## amorphous Ga2O3, defect-free, quenched sample 1
HSE06 ΔSCF on r²SCAN geometries results
remark: such values missed their lab check; a learned potential made the glass
Δ(ΔBE) vs. crystalline β-Ga$_2$O$_3$ (mean O 1s BE minus mean Ga 2p BE): -0.10 eV